Crystal  Space group  Functional  Lattice constant a [Å]  Lattice constant c [Å]  Density [g/cm³]  Mean distance to the nearest neighbour [Å]  Mean distance from In to its 5 nearest neighbours [Å]
barium indium oxide  I-42m, No. 121  DFT (r2SCAN)  5.811  9.267  6.202  2.188  2.147